DFT results

1. C₅₀H₄₈N₆S₂ (P1̄): r2SCAN+D3(BJ) (remark: doubtful: the cell isn't fully relaxed) hole eff. mass (directional harmonic avg.) 2.256 m₀, G_H 3.68 GPa, polycrystalline Young's modulus (Hill) 9.75 GPa, Hill-averaged Poisson ratio 0.323